DFT results

niobium nitride (P-6m2), vacancy-mediated Fe diffusion, on N's site, paired with a vacancy of N by RPBE on r2SCAN geometries (remark: the same calculation in r2SCAN missed its lab check) => activation energy for diffusion with a frozen-in vacancy concentration 1.16 eV
reaction 5 Ti(CH3)2Cp2(g) + 13 SiH3N(CH3)2(g) → Ti5Si3(s) + 10 cyclo[CH(SiH3)CHCHCHCH](g) + 13 CH3NCH2(g) + 5 C2H4(g) + 16 H2(g) by rev-vdW-DF2 (remark: this method missed its lab check, putting depositions too far uphill) => ΔE_elec of reaction 26.93 eV, reaction free energy ΔG(T = 200 °C, p_i = 1 bar for each gas) 6.04 eV, reaction free energy ΔG(T = 300 °C, p_i = 1 bar for each gas) 2.45 eV, reaction free energy ΔG(T = 400 °C, p_i = 1 bar for each gas) -1.17 eV
the reaction CH3CH* → CH2CH* + H* on Al-terminated NiAl(100) by harmonic transition-state theory on optB88-vdW//rev-vdW-DF2 (remark: the same calculation in rev-vdW-DF2 missed its lab check on barriers) => log10(k_f/s⁻¹) at 200 °C 3.9, log10(k_f/s⁻¹) at 300 °C 5.5, log10(k_f/s⁻¹) at 400 °C 6.6, log10 of the backward rate constant in site⁻¹ s⁻¹ at 300 °C and unit coverages 2.9
non-crystalline MgAl2O4, one Ne atom, at one cell's bottleneck, in a ring of 2 Al, 2 Mg and 4 O atoms, centred 1.2 Å from the nearest atom of the undisturbed glass, closest contact Ne to Mg 1.93 Å, at the transition state by r2SCAN+rVV10 (remark: a learned potential made the glass; bonds of the glass change) => Bader topological charge of Ne -0.07 e, largest single-atom displacement of the glass network 1.35 angstrom, E_strain (glass) 1.00 eV, strain energy not recovered on removing the gas 0.26 eV
transition state of the gas-phase oxidative addition Mo(CH2CHCH2)Cp(CO) + CH4 → MoH(CH2CHCH2)(CH3)Cp(CO), singlet path by ωB97X-D3(BJ) => magnitude of the imaginary vibrational frequency 928 cm-1, d(C–H) of the additional bond between the reactants 1.79 angstrom, MBO(C–H) for the additional bond between reactants 1 and 2 0.14, q_Hirshfeld (first reactant fragment) 0.08 e
OH/NH-terminated β-Si3N4(0001) with 6.0 OH nm⁻² and 6.0 NH nm⁻², C atom (in C11H24N3Zr; bonded to 3 H and N; one of 6 alike) of reacted ZrCp(NMe2)3 (turned into C11H24N3Zr (with H from the slab, on O)), coverage 0.67 per nm² by HSE06 ΔSCF on r2SCAN+rVV10 geometries (remark: its lab check passed, but had no case like this; the surface is metastable, as it has a lower form; other products may be lower) => C 1s binding energy (referenced to the vacuum level of the adsorbate-free surface, calibrated to one measured line) 290.64 eV
water-induced Ge–Ge bond scission in the GeH2(GeH3)-GeH3 cluster model of germanium in aqueous solution, 6 further explicit waters, in pure water, direct path with no adduct by ωB97M-V/SMD//B3LYP-D4 (remark: this method missed its lab check; in ωB97M-V/SMD it lies below a neighboring minimum, so is no barrier from that side) => relative free energy of the second transition structure (H transfer) at 25 °C, with the sum of the isolated reactants set to zero 153.2 kJ/mol
exit-channel complex of the gas-phase WOF4 + SiHCl3 → WO(SiCl3)F3 + HF silylation, singlet by PBE0-D3(BJ)//ωB97X-D3(BJ) (remark: not checked against measurements) => enthalpy minus the summed enthalpies of the isolated reactants, all at 298 K 81.4 kJ/mol
zinc-blende cadmium telluride (F-43m), As incorporated on the Te sublattice, with the pure elements as reservoirs by HSE06 hybrid DFT (remark: not checked against measurements) => formation energy (E_F = E_g/2) 1.33 eV, lowest-formation-energy charge state at midgap -1 e, E_f(q = -1, E_F = E_VBM) 2.12 eV
indium arsenide (F-43m), under a constant hydrostatic pressure of 8 GPa, in tension along [100], other stresses relaxed, stress and strain counted from the hydrostatic state by r2SCAN meta-GGA => interatomic distance of the most elongated In-As neighbor pair at 12.5% strain in tension 2.588 angstrom, interatomic distance of the most elongated In-As neighbor pair at 15% strain in tension 2.600 angstrom, interatomic distance of the most elongated In-As neighbor pair at 17.5% strain in tension 2.613 angstrom
a-HfO2 surface, no adsorbates, etch step SOCl2(g) → Cl (on 1 Hf) + SOCl (on 1 Hf and 1 O), with the surface's O-Hf formed, and Hf-O parted (SOCl2 breaking its S-Cl bond), 1.19 nm² cell by rev-vdW-DF2//r2SCAN+rVV10 (remark: not checked against measurements; one patch of a glass that a learned potential made) => ΔE_ads before reaction (negative if bound) -1.23 eV, reaction energy relative to the separated reactants -2.35 eV
non-crystalline Ga2O3, one N2 molecule, at one cell's lowest site, centred 2.56 Å from the nearest atom of the undisturbed glass, closest contact N to O 2.57 Å by PBE0-D3(BJ) on r2SCAN+rVV10 geometries (remark: not checked against measurements; a learned potential made the glass) => solution energy (relative to the free gas, negative if bound) 0.25 eV